r2SCAN meta-GGA run on Be2Hf in P6/mmm finished: unit-cell edge length a = 3.778 Å, c-axis lattice parameter = 3.169 Å, calculated density = 8.330 g/cc, ⟨d_NN⟩ = 2.353 Å, minimum interatomic distance = 2.181 Å; vs experimental value: a = 3.787, c = 3.159 Å (AlB2 type), density 8.322 g/cm³ (X-ray density)
r2SCAN meta-GGA run on Ba2NiGe in R3m finished: unit-cell edge length a = 4.333 Å, c-axis lattice parameter = 26.88 Å
r2SCAN meta-GGA run on AgCu6 in R-3 finished: unit-cell edge length a = 6.850 Å, c-axis lattice parameter = 6.364 Å, calculated density = 9.422 g/cc, ⟨d_NN⟩ = 2.527 Å, minimum interatomic distance = 2.513 Å
r2SCAN meta-GGA run on Ni2AuAgSn4 in C2/m finished: unit-cell edge length a = 12.88 Å, b = 4.108 Å, c-axis lattice parameter = 7.123 Å